Relaxed structures from a DFT study of interstitial O near the interface of amorphous Al2O3 on amorphous InGa3Zn2O8

They can include metastable forms and reference structures, such as a clean host or a free molecule. Learned potentials proposed many of the starting structures, and made any amorphous part.

A periodic cell (Al52Ga30In10O159Zn20, charge +1, net moment 1 μB), relaxed in r2SCAN:
271
Lattice="11 0 0 0 11 0 0 0 25.3497" pbc="T T T"
O 7.841 9.373 0.202
Ga 8.306 3.944 0.27
O 0.264 9.913 0.281
In 2.487 3.904 0.443
Zn 7.513 0.309 0.65
O 5.55 7.202 0.624
Zn 3.574 0.685 0.698
Ga 5.51 5.247 0.942
Ga 9.564 9.096 0.923
Ga 3.441 7.364 0.966
O 3.658 5.482 1.13
O 8.941 5.508 1.104
O 5.791 3.21 1.186
O 1.517 7.743 1.169
In 10.993 6.207 1.27
O 8.973 2.859 1.608
O 2.984 2.297 1.685
Zn 10.918 2.867 1.73
O 3.284 10.089 1.714
O 0.347 0.989 1.776
Zn 1.428 9.708 1.905
O 8.981 10.557 2.116
O 6.274 0.359 2.169
O 0.791 4.463 2.327
O 9.873 7.807 2.33
Ga 6.054 2.106 2.599
Zn 8.299 6.421 2.746
O 6.008 5.538 2.76
O 3.943 7.818 2.753
O 7.249 8.021 3.029
Ga 10.279 0.359 3.179
Zn 8.708 3.696 3.292
Ga 5.628 7.308 3.338
Ga 3.86 9.856 3.434
Ga 2.841 2.01 3.47
In 7.301 10.029 3.46
O 0.395 9.835 3.622
O 4.666 2.553 3.848
O 0.952 6.713 3.836
O 7.3 2.465 3.915
Zn 4.798 4.589 3.889
Ga 10.722 8.073 3.97
O 2.884 0.336 4.128
Ga 1.285 4.809 4.083
O 10.038 1.889 4.26
O 8.732 5.277 4.287
Zn 2.8 7.128 4.274
O 5.433 9.74 4.379
O 1.773 2.947 4.594
O 3.128 5.217 4.653
O 8.727 10.69 4.894
O 2.966 8.892 5.018
Ga 8.349 1.539 5.18
O 5.196 7.211 5.16
Zn 1.637 10.341 5.159
Ga 5.525 2.464 5.539
O 5.944 4.271 5.592
O 10.091 8.01 5.662
O 0.563 4.717 5.839
Zn 10.744 2.915 5.878
O 6.679 1.122 6.026
Ga 4.616 8.828 5.961
In 7.851 5.017 6.211
Zn 4.838 5.84 6.4
O 8.781 2.885 6.47
In 2.476 3.844 6.537
Zn 10.825 6.354 6.643
O 4.099 2.422 6.728
In 9.23 9.608 6.703
O 0.692 10.266 6.78
O 4.572 10.424 6.981
O 7.193 9.194 7.241
Ga 6.352 10.809 7.298
O 0.999 2.458 7.458
O 9.243 5.752 7.486
O 6.36 6.006 7.632
O 1.39 7.057 7.584
O 3.69 5.063 7.736
O 4.267 8.039 7.774
Zn 1.535 0.593 7.889
Ga 0.963 8.759 7.915
O 9.027 0.308 8.027
Ga 4.511 1.91 8.438
In 8.129 2.22 8.457
O 10.19 8.907 8.539
O 6.206 1.153 8.627
Zn 2.984 6.675 8.736
Ga 3.931 9.77 8.679
In 6.242 7.818 8.758
O 3.241 0.711 8.921
Ga 5.51 4.811 8.935
O 7.19 3.989 9.068
O 2.136 9.481 9.104
Ga 0.432 2.735 9.241
Zn 8.853 5.143 9.253
O 9.715 3.242 9.53
O 0.39 0.858 9.739
O 4.559 3.27 9.667
O 5.533 9.674 9.674
Ga 9.725 10.918 9.749
O 1.667 3.969 9.833
O 4.892 6.276 9.928
O 7.853 7.259 9.944
Ga 9.566 7.898 9.945
O 10.193 6.241 10.355
Zn 2.201 0.096 10.549
Zn 6.435 0.263 10.463
O 8.311 1.006 10.484
Ga 3.129 3.311 10.822
O 2.316 6.891 10.754
O 9.79 9.472 11.006
In 0.84 5.392 11.225
O 2.428 1.785 11.553
In 9.133 2.622 11.638
O 3.149 9.783 11.563
Zn 7.776 6.293 11.685
Ga 4.324 6.366 11.712
O 5.48 0.977 11.99
O 3.514 4.646 12.044
Ga 2.242 8.294 12.023
O 10.98 3.541 12.068
O 8.175 4.466 12.114
O 6.019 6.88 12.351
Ga 0.994 1.629 12.718
Zn 4.586 10.374 12.66
O 10.213 1.084 12.797
Ga 9.838 9.083 12.832
O 8.461 7.817 12.963
O 0.603 8.281 12.989
O 3.524 7.422 13.087
O 0.717 5.633 13.329
Ga 6.154 1.916 13.373
Ga 6.702 8.111 13.548
O 1.453 10.949 13.516
O 7.999 2.151 13.623
O 5.943 3.714 13.652
Al 0.109 4.08 13.847
Zn 4.045 4.125 13.78
Al 7.79 4.11 13.802
O 6.3 9.918 13.753
O 1.309 2.793 14.049
Al 0.721 7.059 14.306
O 9.606 10.014 14.4
Ga 9.356 0.943 14.549
O 3.672 10.403 14.459
O 9.488 4.099 14.594
O 7.444 5.615 14.775
Al 3.77 7.446 14.945
O 3.067 9.164 14.945
O 5.468 1.382 15.072
O 4.165 5.661 15.097
O 5.721 7.568 15.117
Al 1.894 10.544 15.204
O 10.31 7.275 15.309
Al 6.28 10.799 15.325
O 2.075 6.819 15.365
O 3.251 3.415 15.516
Al 5.85 5.728 15.648
Al 8.772 6.445 15.689
O 10.458 1.92 15.845
Al 1.391 2.542 15.816
O 7.926 0.314 15.862
O 0.775 4.308 15.884
Al 2.494 5.1 15.871
Al 9.887 8.988 15.889
O 2.171 1.013 16.069
O 8.238 8.172 16.07
O 0.565 9.683 16.061
Al 4.748 2.671 16.158
Al 9.761 3.554 16.375
O 5.807 4.077 16.489
O 5.628 9.731 16.551
Al 6.583 8.179 16.723
O 8.088 2.827 16.948
O 8.955 5.167 16.938
O 3.998 7.671 17.064
O 6.648 6.344 17.201
Al 7.952 1.148 17.446
Al 7.312 4.364 17.387
O 2.83 10.214 17.504
O 2.59 5.248 17.619
Al 4.263 9.316 17.597
O 4.331 1.901 17.651
O 1.542 2.59 17.791
Al 1.097 9.62 17.769
Al 2.666 1.044 17.891
Al 2.801 6.916 18.125
O 10.326 3.484 18.196
O 10.206 9.107 18.167
O 1.411 7.97 18.267
O 6.556 0.548 18.356
O 9.397 0.823 18.428
Al 1.188 4.335 18.352
Al 10.937 1.82 18.539
O 6.845 8.506 18.473
O 0.91 0.22 18.585
O 0.143 5.755 18.564
Al 9.497 5.061 18.946
Al 7.262 6.793 18.936
Al 10.75 7.45 18.983
O 7.536 4.736 19.102
O 9.001 6.851 19.105
Al 5.172 1.511 19.204
Al 9.538 10.299 19.349
O 4.631 9.345 19.387
Al 6.451 9.973 19.534
O 3.375 0.922 19.649
O 3.481 6.779 19.744
O 1.887 4.271 20.084
O 5.981 6.391 20.102
O 6.029 2.808 20.173
O 8.064 10.212 20.244
O 0.492 1.918 20.252
Al 1.054 0.177 20.47
Al 6.182 4.622 20.528
Al 4.901 7.778 20.533
O 5.625 0.358 20.6
O 2.149 9.749 20.581
O 9.855 4.718 20.668
O 0.207 7.482 20.705
Al 3.826 10.492 20.692
Al 2.985 5.482 20.823
O 10.517 10.339 20.783
O 6.284 8.784 21.201
Al 1.345 3.033 21.251
O 4.407 4.556 21.354
Al 1.753 8.176 21.523
Al 6.64 1.672 21.553
Al 0.11 5.817 21.563
O 3.682 8.269 21.806
O 1.878 6.285 21.939
Al 7.655 9.643 21.88
O 8.321 2.368 21.952
O 7.236 4.872 22.017
Al 8.912 4.222 22.093
O 1.056 0.439 22.272
O 2.726 2.46 22.257
O 0.477 4.003 22.409
O 3.925 10.94 22.505
Al 10.668 10.228 22.598
O 7.032 0.128 22.737
Al 4.183 3.378 22.661
O 9.125 9.085 22.72
O 9.824 5.983 22.817
O 5.666 2.438 22.853
O 0.858 8.86 23.029
Al 2.515 0.848 23.063
O 5.052 6.417 23.275
Al 6.614 5.779 23.41
Al 4.246 7.921 23.427
Al 9.303 7.484 23.541
Al 5.401 10.833 23.514
Al 8.747 1.758 23.574
O 10.034 0.564 23.912
O 9.304 3.609 23.925
O 7.608 7.147 23.963
O 5.478 9.13 24.009
Al 0.077 3.994 24.088
O 4.08 3.496 24.425
O 2.94 8.043 24.593
O 2.133 0.575 24.719
Al 5.727 2.584 24.764
O 6.682 4.628 24.809
Al 1.106 8.416 24.774
O 5.155 0.85 24.927
O 7.548 1.945 24.872
O 0.943 5.201 25.002
O 10.316 7.724 24.981
Al 6.629 8.217 25.023
O 0.56 2.63 25.108
Al 0.436 0.771 25.268

A periodic cell (Al52Ga30In10O159Zn20, charge +2), relaxed in r2SCAN:
271
Lattice="11 0 0 0 11 0 0 0 25.3497" pbc="T T T"
O 7.844 9.364 0.21
Ga 8.316 3.915 0.254
O 0.275 9.903 0.282
In 2.496 3.896 0.425
Zn 7.506 0.301 0.644
O 5.555 7.188 0.632
Zn 3.58 0.684 0.697
Ga 5.518 5.232 0.942
Ga 9.57 9.093 0.926
Ga 3.441 7.344 0.977
O 3.664 5.465 1.148
O 8.937 5.489 1.097
O 5.784 3.202 1.187
O 1.52 7.729 1.183
In 10.987 6.195 1.259
O 8.999 2.843 1.596
O 2.978 2.298 1.688
Zn 10.945 2.868 1.721
O 3.287 10.101 1.734
O 0.361 0.985 1.772
Zn 1.434 9.701 1.907
O 8.991 10.551 2.119
O 6.277 0.355 2.171
O 9.878 7.797 2.334
O 0.779 4.476 2.351
Ga 6.056 2.102 2.6
Zn 8.301 6.419 2.728
O 6.009 5.529 2.766
O 3.949 7.816 2.762
O 7.252 8.017 3.028
Ga 10.29 0.362 3.17
Zn 8.724 3.693 3.266
Ga 5.634 7.3 3.332
Ga 2.831 2.016 3.471
Ga 3.865 9.879 3.45
In 7.307 10.024 3.453
O 0.4 9.834 3.628
O 4.662 2.548 3.851
O 7.308 2.475 3.905
Zn 4.781 4.574 3.863
O 0.959 6.72 3.881
Ga 10.719 8.076 3.974
O 2.877 0.351 4.15
Ga 1.281 4.827 4.104
O 10.05 1.879 4.267
O 8.747 5.274 4.266
Zn 2.8 7.148 4.272
O 5.44 9.758 4.391
O 1.784 2.977 4.602
O 3.153 5.242 4.709
O 8.712 10.692 4.899
O 2.981 8.903 5.027
Ga 8.347 1.544 5.168
O 5.234 7.234 5.175
Zn 1.634 10.338 5.171
Ga 5.507 2.466 5.546
O 5.926 4.275 5.585
O 10.096 8.02 5.673
Zn 10.75 2.906 5.879
O 0.558 4.726 5.869
O 6.682 1.147 6.042
Ga 4.631 8.853 5.971
In 7.845 4.995 6.162
O 8.779 2.907 6.45
Zn 4.81 5.844 6.355
In 2.466 3.844 6.566
Zn 10.819 6.369 6.647
O 4.091 2.438 6.749
In 9.222 9.618 6.701
O 0.701 10.274 6.799
O 4.575 10.444 6.997
O 7.187 9.201 7.25
Ga 6.358 10.825 7.308
O 0.99 2.472 7.471
O 9.199 5.791 7.456
O 6.334 6.022 7.593
O 1.369 7.068 7.623
O 3.715 5.088 7.736
O 4.265 8.056 7.778
Zn 1.522 0.612 7.911
Ga 0.954 8.78 7.946
O 9.016 0.327 8.007
In 8.118 2.236 8.426
Ga 4.506 1.915 8.457
O 6.203 1.172 8.637
O 10.175 8.951 8.561
Zn 2.997 6.718 8.738
Ga 3.929 9.79 8.696
In 6.241 7.833 8.765
O 3.235 0.718 8.941
Ga 5.462 4.821 8.922
O 7.166 4.035 9
O 2.136 9.484 9.138
Zn 8.855 5.177 9.244
Ga 0.416 2.761 9.265
O 9.684 3.269 9.486
O 0.38 0.877 9.738
O 4.546 3.282 9.681
O 5.54 9.683 9.676
Ga 9.724 10.922 9.728
O 1.679 3.998 9.802
O 4.891 6.298 9.918
O 7.86 7.224 9.925
Ga 9.556 7.924 9.966
O 10.233 6.273 10.3
Zn 6.438 0.272 10.467
O 8.306 1.016 10.46
Zn 2.208 0.122 10.582
Ga 3.108 3.327 10.834
O 2.368 6.937 10.781
O 9.772 9.492 11.023
In 0.872 5.446 11.195
O 2.396 1.816 11.578
In 9.103 2.628 11.606
O 3.197 9.798 11.56
Zn 7.737 6.297 11.69
Ga 4.285 6.409 11.704
O 10.937 3.607 11.938
O 5.474 0.98 11.988
O 3.487 4.681 12.039
O 8.156 4.474 12.111
Ga 2.242 8.35 12.059
O 5.989 6.916 12.335
Zn 4.621 10.361 12.672
O 10.181 1.18 12.81
Ga 1.015 1.547 12.802
Ga 9.839 9.084 12.847
O 8.455 7.813 12.953
O 0.597 8.261 12.988
O 3.513 7.465 13.127
O 0.715 5.619 13.323
Ga 6.136 1.926 13.373
O 1.424 10.903 13.485
O 7.974 2.174 13.635
O 5.923 3.725 13.642
Ga 6.703 8.115 13.556
Al 0.014 4.066 13.663
Zn 4.032 4.148 13.768
Al 7.778 4.104 13.805
O 6.316 9.926 13.752
O 1.216 2.851 14.057
Al 0.718 7.037 14.31
O 9.6 10.022 14.405
O 3.716 10.355 14.508
Ga 9.345 0.957 14.553
O 9.505 4.113 14.585
O 7.444 5.612 14.771
Al 3.774 7.432 14.979
O 3.094 9.184 14.996
O 5.454 1.373 15.062
O 4.17 5.656 15.108
O 5.724 7.566 15.119
Al 1.843 10.559 15.137
O 10.309 7.271 15.307
Al 6.291 10.804 15.329
O 2.071 6.797 15.372
O 3.237 3.406 15.488
Al 5.856 5.719 15.651
Al 8.774 6.439 15.687
Al 1.352 2.532 15.823
O 7.928 0.322 15.862
O 10.454 1.915 15.853
Al 2.505 5.083 15.893
Al 9.888 8.987 15.899
O 2.164 1.003 16.035
O 0.574 9.667 16.049
Al 4.739 2.67 16.145
O 0.798 4.283 16.122
O 8.238 8.167 16.062
Al 9.789 3.562 16.381
O 5.812 4.066 16.482
O 5.638 9.732 16.552
Al 6.59 8.175 16.723
O 8.1 2.825 16.943
O 8.96 5.165 16.937
O 3.993 7.688 17.049
O 6.647 6.339 17.201
Al 7.317 4.352 17.385
Al 7.961 1.151 17.45
O 2.842 10.217 17.515
O 4.331 1.895 17.637
O 2.647 5.25 17.636
Al 4.279 9.326 17.61
O 1.541 2.531 17.816
Al 1.11 9.615 17.752
Al 2.67 1.036 17.884
Al 2.81 6.92 18.123
O 10.195 9.09 18.137
O 10.316 3.466 18.22
Al 1.172 4.323 18.233
O 1.414 7.967 18.266
O 6.561 0.544 18.355
O 9.399 0.811 18.433
O 6.85 8.499 18.474
O 0.899 0.185 18.6
Al 10.94 1.805 18.562
O 0.143 5.751 18.563
Al 7.263 6.783 18.936
Al 9.498 5.042 18.955
Al 10.749 7.445 18.96
O 7.537 4.734 19.1
O 9.006 6.841 19.114
Al 5.174 1.509 19.194
Al 9.549 10.283 19.341
O 4.644 9.341 19.395
Al 6.462 9.97 19.536
O 3.389 0.917 19.641
O 3.492 6.791 19.739
O 1.872 4.262 20.036
O 5.986 6.388 20.109
O 6.028 2.805 20.166
O 8.076 10.2 20.245
O 0.484 1.885 20.276
Al 1.054 0.148 20.477
Al 6.179 4.616 20.524
Al 4.908 7.774 20.543
O 5.635 0.356 20.599
O 2.172 9.737 20.588
O 9.845 4.705 20.677
O 0.215 7.462 20.695
Al 3.841 10.501 20.69
Al 2.981 5.458 20.767
O 10.527 10.285 20.781
Al 1.356 3.032 21.219
O 6.289 8.78 21.21
O 4.399 4.55 21.34
Al 6.637 1.667 21.546
Al 1.778 8.175 21.528
Al 0.107 5.781 21.566
O 3.689 8.243 21.823
O 8.317 2.352 21.943
O 1.876 6.279 21.889
Al 7.665 9.636 21.883
O 7.231 4.86 22.017
Al 8.895 4.19 22.09
O 2.726 2.443 22.238
O 1.06 0.398 22.281
O 0.511 4.009 22.396
O 3.935 10.931 22.505
Al 4.179 3.367 22.647
Al 10.672 10.201 22.603
O 7.045 0.123 22.746
O 9.129 9.069 22.727
O 5.666 2.432 22.847
O 9.838 5.974 22.825
O 0.862 8.826 23.03
Al 2.518 0.836 23.058
O 5.053 6.397 23.297
Al 6.619 5.764 23.414
Al 4.255 7.907 23.444
Al 9.307 7.47 23.549
Al 5.409 10.823 23.518
Al 8.739 1.726 23.562
O 10.036 0.545 23.913
O 9.314 3.59 23.905
O 7.613 7.131 23.971
O 5.484 9.12 24.019
Al 0.085 3.985 24.071
O 4.08 3.488 24.414
O 2.944 8.026 24.606
O 2.143 0.57 24.719
Al 5.729 2.583 24.756
O 6.685 4.607 24.808
Al 1.112 8.401 24.781
O 5.165 0.844 24.93
O 7.553 1.945 24.871
O 0.948 5.19 24.998
O 10.318 7.714 24.991
Al 6.636 8.205 25.029
O 0.57 2.624 25.098
Al 0.443 0.764 25.261

A periodic cell (Al52Ga30In10O159Zn20, charge +2, net moment 2 μB), relaxed in r2SCAN:
271
Lattice="11 0 0 0 11 0 0 0 25.3497" pbc="T T T"
O 7.853 9.386 0.193
Ga 8.31 3.947 0.26
O 0.275 9.925 0.283
In 2.494 3.914 0.433
O 5.554 7.194 0.589
Zn 7.522 0.321 0.653
Zn 3.582 0.7 0.704
Ga 5.52 5.249 0.935
Ga 9.574 9.113 0.915
Ga 3.452 7.364 0.96
O 3.667 5.485 1.131
O 8.944 5.517 1.084
O 5.807 3.224 1.182
O 1.53 7.753 1.166
In 10.996 6.221 1.254
O 8.971 2.869 1.608
O 2.991 2.314 1.682
Zn 10.916 2.888 1.721
O 3.287 10.106 1.716
O 0.356 1.011 1.774
Zn 1.436 9.709 1.909
O 8.986 10.571 2.114
O 6.278 0.374 2.167
O 0.787 4.484 2.317
O 9.873 7.82 2.312
Ga 6.047 2.118 2.597
Zn 8.3 6.435 2.723
O 3.958 7.828 2.74
O 6.016 5.548 2.752
O 7.248 8.036 3.003
Ga 10.285 0.381 3.165
Zn 8.693 3.708 3.284
Ga 5.636 7.316 3.331
Ga 3.866 9.888 3.432
Ga 2.831 2.03 3.465
In 7.304 10.039 3.451
O 0.39 9.853 3.619
O 4.658 2.577 3.84
O 0.944 6.738 3.829
O 7.28 2.481 3.929
Zn 4.785 4.612 3.868
Ga 10.707 8.093 3.957
O 2.877 0.359 4.13
Ga 1.272 4.84 4.069
Zn 2.792 7.152 4.243
O 10.026 1.9 4.253
O 8.733 5.294 4.271
O 5.437 9.773 4.38
O 1.759 2.974 4.58
O 3.122 5.242 4.649
O 8.699 10.709 4.908
O 2.968 8.91 4.992
Ga 8.344 1.557 5.182
O 5.217 7.232 5.154
Zn 1.634 10.349 5.155
Ga 5.529 2.5 5.523
O 5.934 4.309 5.584
O 10.05 8.026 5.636
Zn 10.736 2.947 5.842
O 0.549 4.748 5.827
Ga 4.613 8.844 5.939
O 6.685 1.182 6.08
In 7.844 5.048 6.184
Zn 4.823 5.868 6.39
O 8.779 2.914 6.466
In 2.473 3.879 6.504
Zn 10.801 6.389 6.614
O 4.09 2.453 6.704
In 9.204 9.619 6.699
O 0.697 10.276 6.786
O 4.547 10.443 6.96
O 7.164 9.219 7.243
Ga 6.321 10.829 7.292
O 0.985 2.494 7.435
O 9.22 5.789 7.481
O 1.37 7.083 7.55
O 6.342 6.027 7.64
O 3.676 5.089 7.733
O 4.229 8.05 7.746
Zn 1.502 0.634 7.863
Ga 0.953 8.776 7.93
O 9.019 0.324 8.039
Ga 4.482 1.92 8.408
In 8.071 2.22 8.423
O 10.168 8.881 8.497
Ga 3.893 9.78 8.639
O 6.159 1.144 8.653
Zn 2.937 6.687 8.724
In 6.195 7.85 8.741
O 3.201 0.73 8.886
Ga 5.478 4.839 8.914
O 7.147 3.988 9.075
O 2.119 9.486 9.146
Ga 0.382 2.776 9.184
Zn 8.791 5.131 9.211
O 9.662 3.246 9.523
O 4.529 3.29 9.631
O 5.449 9.668 9.678
O 0.355 0.914 9.751
O 1.582 4.034 9.829
Ga 9.688 10.976 9.772
O 4.853 6.295 9.944
Ga 9.492 7.936 9.9
O 7.767 7.377 9.977
O 9.998 6.253 10.433
Zn 2.214 0.112 10.522
Zn 6.325 0.242 10.498
O 8.231 1.007 10.49
O 2.119 6.942 10.636
Ga 3.102 3.417 10.752
O 9.794 9.497 10.975
In 0.727 5.461 11.183
O 2.349 1.879 11.443
In 9.004 2.629 11.608
Zn 7.89 6.312 11.669
O 3.069 9.857 11.688
Ga 4.473 6.334 11.756
Ga 2.254 8.265 11.923
O 3.56 4.666 12.028
O 5.424 0.837 12.094
O 10.866 3.613 12.071
O 8.122 4.457 12.137
Ga 0.797 1.987 12.407
O 6.123 6.824 12.415
O 10.258 1.048 12.71
Ga 9.876 9.115 12.793
Zn 4.532 10.162 12.911
O 3.561 7.419 12.986
O 8.522 7.841 12.98
O 0.654 8.369 12.99
O 0.701 5.669 13.287
Ga 6.159 1.83 13.4
O 1.938 0.197 13.604
O 3.011 0.788 13.574
O 8.02 2.103 13.625
Ga 6.777 8.08 13.599
O 5.956 3.631 13.699
Zn 4.088 4.135 13.762
Al 7.774 4.095 13.828
O 6.292 9.879 13.83
Al 0.13 4.145 13.94
O 1.269 2.755 13.972
Al 0.757 7.1 14.261
O 9.7 10.037 14.385
Ga 9.42 0.949 14.52
O 9.48 4.088 14.614
O 3.431 9.351 14.747
O 7.453 5.605 14.797
Al 3.785 7.569 14.897
O 4.182 5.704 15.05
O 5.471 1.316 15.116
O 5.778 7.571 15.15
O 2.111 6.87 15.311
O 10.345 7.251 15.275
Al 6.352 10.779 15.388
O 3.272 3.405 15.472
Al 1.448 2.511 15.747
Al 5.849 5.755 15.667
Al 8.81 6.419 15.69
Al 2.268 10.266 15.652
O 10.502 1.916 15.831
O 0.833 4.321 15.767
Al 2.536 5.14 15.822
Al 9.954 8.964 15.826
O 7.992 0.298 15.876
O 2.277 0.971 16.026
O 8.305 8.168 16.077
O 0.665 9.585 16.1
Al 4.772 2.67 16.15
Al 9.743 3.518 16.384
O 5.807 4.091 16.497
O 5.693 9.72 16.609
Al 6.655 8.17 16.746
O 8.98 5.15 16.947
O 8.089 2.815 16.951
O 4.014 7.654 17.066
O 6.685 6.34 17.221
Al 7.319 4.37 17.391
O 2.857 10.134 17.416
Al 7.986 1.135 17.46
O 2.597 5.243 17.579
Al 4.334 9.266 17.63
O 4.355 1.908 17.654
O 1.572 2.585 17.729
Al 2.696 1.069 17.9
Al 1.049 9.562 17.869
Al 2.838 6.89 18.138
O 10.361 3.463 18.172
O 1.445 7.93 18.32
O 10.254 9.098 18.251
O 6.59 0.54 18.366
O 9.441 0.804 18.427
Al 1.227 4.323 18.354
Al 10.974 1.804 18.512
O 6.893 8.496 18.5
O 0.987 0.221 18.555
O 0.167 5.728 18.574
Al 9.518 5.035 18.954
Al 7.293 6.777 18.96
Al 10.769 7.414 19.024
O 7.562 4.715 19.108
O 9.03 6.826 19.118
Al 5.204 1.493 19.206
O 4.65 9.323 19.398
Al 9.54 10.298 19.387
O 3.407 0.874 19.62
Al 6.473 9.957 19.564
O 3.527 6.75 19.75
O 1.931 4.251 20.069
O 6.014 6.374 20.116
O 0.541 1.918 20.218
O 6.052 2.789 20.174
O 8.075 10.229 20.279
Al 1.083 0.184 20.475
Al 6.202 4.602 20.534
O 5.637 0.341 20.605
Al 4.932 7.748 20.566
O 2.152 9.738 20.555
O 9.882 4.694 20.675
O 0.213 7.468 20.738
Al 3.844 10.457 20.712
Al 3.015 5.465 20.831
O 10.542 10.36 20.791
Al 1.371 3.027 21.249
O 6.309 8.775 21.206
O 4.435 4.537 21.35
Al 1.764 8.173 21.532
Al 6.66 1.658 21.559
Al 0.134 5.8 21.585
O 3.696 8.304 21.797
O 8.338 2.356 21.949
O 1.91 6.282 21.934
Al 7.669 9.638 21.91
O 7.254 4.862 22.018
Al 8.921 4.207 22.094
O 2.754 2.453 22.243
O 1.083 0.453 22.266
O 0.519 4.006 22.408
O 3.937 10.939 22.511
Al 10.688 10.24 22.608
Al 4.206 3.368 22.66
O 9.152 9.086 22.722
O 7.045 0.127 22.75
O 9.843 5.97 22.827
O 5.683 2.426 22.853
O 0.884 8.876 23.029
Al 2.535 0.855 23.07
O 5.075 6.446 23.2
Al 6.625 5.789 23.396
Al 4.261 7.938 23.424
Al 9.322 7.48 23.539
Al 5.413 10.845 23.527
Al 8.763 1.758 23.576
O 10.056 0.568 23.908
O 9.321 3.605 23.915
O 7.622 7.155 23.952
O 5.494 9.14 24.009
Al 0.089 4.005 24.083
O 4.094 3.504 24.419
O 2.954 8.043 24.587
O 2.145 0.584 24.722
Al 5.741 2.594 24.763
O 6.684 4.633 24.793
Al 1.123 8.428 24.775
O 5.164 0.863 24.935
O 7.562 1.954 24.87
O 0.956 5.214 24.992
O 10.335 7.734 24.973
Al 6.646 8.224 25.019
O 0.572 2.642 25.104
Al 0.451 0.784 25.272
